B3-type Al0.75Sc0.25N with cation-site occupancies of 8.33% Ca and 8.33% Ti, unstressed, disorder represented by a single Al28Sc12Ti4Ca4N48 quasirandom cell by r2SCAN+rVV10 -> effective coordination number of Ti 3.9, mean bond length of Ti 1.927 Å, effective coordination number of N 3.7, mean bond length of N 1.955 Å